Calculated properties

When the reaction Al(C2H5)3* + CuCl* → Al(C2H5)3Cl* + Cu* on Al/Cu-terminated η2-CuAl(001) (axes b < c < a) is calculated with optB88-vdW//rev-vdW-DF2 (remark: this method puts whole depositions too far uphill), the surface reaction energy ΔE, each adsorbate in its own cell is 0.26 eV. When the reaction O-H* + O-AlMe(OiPr)* → (O)2Al(OiPr)* + CH4 (later ligand exchange; following O-H* + AlMe2(OiPr) → O-AlMe(OiPr)* + CH4; the grafted Al is bonded to one O and one OH of the surface) on α-cristobalite SiO2(101) slab with 4.9 single Si–OH groups per square nanometer of surface (calculated in a cell of 1.63 square nanometers) is calculated with HSE06-D3(BJ)//r2SCAN+rVV10 with a CCSD(T) cluster correction (remark: not checked against measurements), the ΔE_rxn (to separated products) is -0.59 eV, the reaction energy to the adsorbed products, before desorption is -0.75 eV and the desorption energy E_des of the gaseous product is 0.16 eV. When the reaction Al(CH3CH(CH2)CH3)(Cp)* → Al(Cp)* + CH3CH(CH2)CH3* on Al/Ru-terminated RuAl(110) is calculated with optB88-vdW//rev-vdW-DF2 (remark: this method puts whole depositions too far uphill; an adsorbate's ring lies on the surface, and has nearly left its metal), the surface reaction energy ΔE, each adsorbate in its own cell is 0.21 eV. When the reaction SiH4* → SiH3* + H* on Si-terminated CoSi2(111) precovered with 2.7 Me-amd per nm² (1.49 nm² cell, Me-amd: N,N'-dimethylacetamidinate) is calculated with rev-vdW-DF2 (remark: not checked against measurements; the layer rearranges into a lower form than its reference; the layer has a lower arrangement that the search missed), the surface reaction energy ΔE, each adsorbate in its own cell is -0.98 eV. We ran PBE0-D3(BJ) on r2SCAN+rVV10 geometries on the reaction Zn-O + HF → Zn-F + H-O of one molecule with one Zn-O bond in amorphous ZnSnO3 (at one 2.09 Å bond picked as typical, with the attacked Zn bonded to 5 O, and the leaving O to 2 Sn and 1 Zn at angles of 97° and 122° to the bond) (remark: the same calculation in r2SCAN+rVV10 missed its lab check on reaction energies; a learned potential made the glass; other bonds change too; the search is unsure in glasses with a metal; the molecule falls apart with no barrier; the attacked bond doesn't fully break; includes a lasting rearrangement of the glass) and found that its ΔE_rxn (vs. free molecule + empty glass, negative = favourable) is 0.40 eV. We ran RPBE//rev-vdW-DF2 on the reaction Sc(MeCp)2* → Sc(cyclo[C(CH2)CHCHCHCH])(MeCp)* + H* on Sc/Si-terminated ScSi(010) (axes c < a < b) (remark: this method puts whole depositions too far uphill) and found that its surface reaction energy ΔE, each adsorbate in its own cell is 0.23 eV. We ran RPBE//rev-vdW-DF2 on the reaction Ni(acac)* → Ni(CH3C(O)CHC(CH2)O)* + H* on Al-terminated Ni2Al3(10-11) (acac: acetylacetonate) (remark: this method puts whole depositions too far uphill) and found that its surface reaction energy ΔE, each adsorbate in its own cell is 0.27 eV. We ran RPBE//rev-vdW-DF2 on the loss of one O atom from adsorbed PF2O to the Rh(100) surface, leaving PF2* and O* (remark: not checked against measurements) and found that its surface reaction energy ΔE, each adsorbate in its own cell is 0.42 eV. When the reaction ZnEt2 → ZnEt* + Et* (dissociative adsorption) on bare Pd(111) (1.05 nm² cell) is calculated with rev-vdW-DF2//r2SCAN+rVV10 (remark: not checked against measurements; its electronic state is in doubt), the reaction energy relative to the separated reactants is -2.16 eV and the best-site reaction energy, separated reactants to product (best of the sites found) is -2.42 eV. We ran r2SCAN+rVV10//rev-vdW-DF2 on the reaction SiH3Cl* → SiH2Cl* + H* on Si-terminated tetragonal WSi2(112) precovered with 4.0 N(CH3)2 per nm² (1.24 nm² cell) (remark: not checked against measurements) and found that its surface reaction energy ΔE, each adsorbate in its own cell is -0.75 eV. We ran r2SCAN+rVV10//rev-vdW-DF2 on the reaction BF* → B* + F* on Pt(111) (remark: not checked against measurements) and found that its surface reaction energy ΔE, each adsorbate in its own cell is 2.63 eV. When the etch step OH(g) → OH (on its neighbour Si and a further Si), with the surface's Si-Si parted (the first reaction of OH• near the Si-Si back bond of (*Si)2Si(OH)2; once the site has reacted with 1 H2O) on Si(111), with one H on each top Si atom (1.15 nm² cell) is calculated with RPBE//r2SCAN+rVV10 (remark: not checked against measurements; its electronic state is in doubt), the reaction energy from the separated reactants to the product is -1.20 eV. We ran HSE06-D3(BJ)//r2SCAN+rVV10 on the etch step *AlF2 + *N + HF(g) + H2O(g) → *AlF2-F + *N-H + H2O(g) (HF splitting its H-F bond over AlF2 and N, with H2O as the proton's relay) on AlN(0001) with 3/4 ML F, relative to top-layer Al (computational cell spanning 1.00 nm² in the surface plane) (remark: not checked against measurements; other bonds change too; the polar slab has an unscreened field; the product isn't quite the equation's) and found that its ΣE(isolated products) − ΣE(isolated reactants) is -0.23 eV, its adsorbed product complex energy with respect to the isolated reactants is -2.58 eV and its desorption energy of the gas-phase product is 2.35 eV. When the reaction cyclo[CH(Si)CHCHCHCH]* → (Cp)* + Si* on Si-terminated Mo5Si3(110) is calculated with r2SCAN+rVV10//rev-vdW-DF2 (remark: not checked against measurements), the surface reaction energy ΔE, each adsorbate in its own cell is 0.52 eV. When the reaction PH* → H* + P* on Al/Cu-terminated θ-CuAl2(101) is calculated with r2SCAN+rVV10//rev-vdW-DF2 (remark: not checked against measurements), the surface reaction energy ΔE, each adsorbate in its own cell is -0.32 eV. We ran RPBE//r2SCAN+rVV10 on the etch step (*Ge)GeF3 + HF(g) + HF(g) → *GeH + GeF4(g) + HF(g) (HF breaking the last Ge-Ge back bond, with a second HF as the proton's relay; once the site has reacted with 2 HF) on H-terminated Ge(111) (one H per surface Ge atom) (computational cell spanning 1.25 nm² in the surface plane) (remark: not checked against measurements; may include the relief of strain in an etched pit; other bonds change too) and found that its adsorbed product complex energy with respect to the isolated reactants is 1.02 eV. We ran rev-vdW-DF2 on the ligand-dissociation step TiO(CH3CH(CH3)O)2* -> TiO(CH3CH(CH3)O)* + CH3CH(CH3)O* on N/Ti-terminated TiN(100) (remark: this method puts whole depositions too far uphill) and found that its surface reaction energy ΔE, each adsorbate in its own cell is 1.24 eV. When the loss of one H atom from adsorbed CHC(O)CC(O)O to the Ir(100) surface, leaving CC(O)CC(O)O* and H* is calculated with RPBE//rev-vdW-DF2 (remark: not checked against measurements), the surface reaction energy ΔE, each adsorbate in its own cell is 0.26 eV. When the reaction HCOOH* → HCOO* + H* on Ru(0001) precovered with 5.9 Cl per nm² (1.02 nm² cell) is calculated with r2SCAN+rVV10//rev-vdW-DF2 (remark: not checked against measurements), the surface reaction energy ΔE, each adsorbate in its own cell is -0.78 eV. We ran RPBE//rev-vdW-DF2 on the dissociation of adsorbed HCHO into adsorbed HCO and H on O-precovered Mo(110) (10.7 O atoms per nm²) (1.12 nm² of surface per periodic cell) (remark: not checked against measurements; the layer rearranges into a lower form than its reference; the layer has a lower arrangement that the search missed) and found that its surface reaction energy ΔE, each adsorbate in its own cell is -0.09 eV. We ran rev-vdW-DF2 on the reaction Al(CH3CH(CH2)CH3)2(acac)* → Al(CH3CH(CH2)CH3)(acac)* + CH3CH(CH2)CH3* on Al-terminated NiAl(100) (acac: acetylacetonate) (remark: this method puts whole depositions too far uphill) and found that its surface reaction energy ΔE, each adsorbate in its own cell is -0.68 eV. We ran r2SCAN+rVV10 on the reaction Si-CH3 + HBr → Si-Br + CH4 of one molecule with one Si-CH3 bond in Si22C22O33H66 supercell representing low-k OSG (SiCOH) with one terminal methyl per Si (a single 1.85 Å bond, picked for its low TS energy, between the attacked Si (bound to 2 O, 2 C) and the leaving C (bound to 3 H, 1 Si, angles to the bond 111°, 111°, 113°)) (remark: this method missed its lab check on reaction energies; the glass is a bond-switching model) and found that its reaction energy (relative to the gas-phase molecule and pristine glass, by-product in the gas phase, negative if exothermic) is -1.13 eV. When the SiH2Cl2* → SiHCl2* + H* step on Co/Si-terminated CoSi(100) carrying 1.3 preadsorbed N,N'-diisopropylacetamidinate (iPr-amd) ligands per nm² (1.56 nm² cell, iPr-amd: N,N'-diisopropylacetamidinate) is calculated with optB88-vdW//rev-vdW-DF2 (remark: not checked against measurements; it may split as it lands), the surface reaction energy ΔE, each adsorbate in its own cell is -0.07 eV. When Hf(NH3)F(ads) → Hf(NH2)F(ads) + H(ads) on HfN(100) with mixed Hf/N termination is calculated with RPBE//rev-vdW-DF2 (remark: this method puts whole depositions too far uphill), the surface reaction energy ΔE, each adsorbate in its own cell is -1.66 eV.